First-principles data

- ordered GaP0.8As0.2 (Cm, no. 8), (010) slab, 3.9 Å thick layer: GGA-PBEsol CBM depth below vacuum 3.80 eV
- BaCaF4 (R-3m), (11-20) surface, 4.1 Å film: optB88-vdW CBM depth below vacuum 1.28 eV
- 3R-ZrCl2 (R3m), sheet, 5 layers: PBE+D3(BJ) (remark: doubtful) CBM depth below vacuum 3.14 eV
- ordered WS1.5Se0.5 (Cm, no. 8), two-dimensional (2D) nanosheet, 1 ML: DFT-LDA CBM depth below vacuum 3.92 eV
- ZrPtGe (F-43m), (110) surface, 4.3 Å film: GGA-PBEsol CBM depth below vacuum 3.97 eV
- gamma-cesium lead iodide, (010) slab, 9.8 Å thick layer: HSEsol CBM depth below vacuum 2.91 eV
- Bi2In2As3Br3 (Cm), sheet, 1 layer: DFT-LDA (remark: doubtful) CBM depth below vacuum 4.96 eV
- WMoS2Se2 (Cm), sheet, 1 layer: DFT-LDA CBM depth below vacuum 4.26 eV
- zinc-blende AlP (F-43m), (110) surface, 9.7 Å film: GGA-PBEsol CBM depth below vacuum 4.81 eV
- ordered Mg0.5Zn0.5O (Pmmn, no. 59), (010) slab, 6.4 Å thick layer: GGA-PBEsol CBM depth below vacuum 3.02 eV
- In3NPSb (P3m1), (11-20) surface, 6.1 Å film: GGA-PBEsol CBM depth below vacuum 4.55 eV
- rhombohedral Sb2Se3 (R-3m), sheet, 3 layers: DFT-LDA CBM depth below vacuum 5.27 eV [experimental value: Sb2Se3 (Pnma): electron affinity = 4.15 eV]
- MgS (P63mc), (10-10) surface, 3.5 Å film: PBE0@PBE CBM depth below vacuum 2.00 eV
- Sn2GeSe6, two-dimensional (2D) nanosheet: GGA-PBE CBM depth below vacuum 5.47 eV
- ordered Cd0.5Hg0.5Se0.5Te0.5 (R3m, no. 160), (11-20) slab, 4.5 Å thick layer: HSE06+D3(BJ) CBM depth below vacuum 3.55 eV
- chalcopyrite magnesium silicon nitride, (110) slab, 6.5 Å thick layer: GGA-PBEsol CBM depth below vacuum 2.92 eV
- Si3Ge2Sn (Imm2, no. 44), (010) slab, hydrogen-terminated film, 8.1 Å thick: GGA-PBEsol CBM depth below vacuum 3.59 eV
- ordered Zr0.5Ti0.5O2 (P2/c, no. 13), (001) slab, 7.7 Å thick layer: GGA-PBE CBM depth below vacuum 3.73 eV
- anosovite-type tantalum(V) nitride, (010) slab, 10.2 Å thick layer: GGA-PBEsol CBM depth below vacuum 4.90 eV
- SnS (tin monosulfide) (Pnma, no. 62), (010) slab, 6.0 Å thick layer: GGA-PBEsol CBM depth below vacuum 4.27 eV [experimental value: SnS (Pnma): electron affinity = 3.65 eV (single crystal, 300 K, XPS and IPES)]
- ordered Mo0.5W0.5PBr, two-dimensional (2D) nanosheet: GGA-PBE (remark: doubtful) CBM depth below vacuum 3.06 eV
- rock-salt scandium nitride (Fm-3m, no. 225), (110) slab, 9.5 Å thick layer: DFT-LDA CBM depth below vacuum 2.98 eV
- arsenopyrite iron arsenic sulfide, (010) slab, 11.2 Å thick layer: GGA-PBEsol (remark: doubtful) CBM depth below vacuum 4.75 eV
- CdAs2O6 (cadmium metaarsenate) (P-31m, no. 162), (11-20) slab, 4.9 Å thick layer: AM05 CBM depth below vacuum 5.18 eV
- ordered Hf0.5Zr0.5NCl, two-dimensional (2D) nanosheet: GGA-PBEsol CBM depth below vacuum 4.54 eV
- CdCl2 (cadmium chloride) (R-3m, no. 166), two-dimensional (2D) nanosheet, 5 layers thick: PBE0@PBE CBM depth below vacuum 3.68 eV
- HfSiO4 (hafnium silicate) (Cmmm, no. 65), (010) slab, 9.8 Å thick layer: GGA-PBE CBM depth below vacuum 6.00 eV
- AsP (R3m, no. 160), (11-20) slab, 12.7 Å thick layer: revTPSS CBM depth below vacuum 4.68 eV
- As2S3 (arsenic trisulfide), neutral sulfur-site vacancy (V_{S}) (site 1 of 6) in a sheet, 20 atoms per supercell: HSE06@PBE (remark: doubtful) CBM depth below vacuum 3.22 eV
- ordered Mg0.5Zn0.5Te (P3m1, no. 156), (11-20) slab, 11.0 Å thick layer: PBEsol+D3(BJ) CBM depth below vacuum 3.46 eV
- orthorhombic barium iodide (Pnma, no. 62), (001) slab, 10.8 Å thick layer: GGA-PBE CBM depth below vacuum 2.54 eV
- Pb4SnSe3Te2 (R3m, no. 160), (11-20) slab, 8.9 Å thick layer: GGA-PBE CBM depth below vacuum 3.73 eV